Computed values

Compound & Space group & Functional & avg. NN distance at the Cs site (10 neighbors) [angstrom] \\
\hline
Cs2PdHg2Cl8 & C2/m & HSE06 & 3.691 \\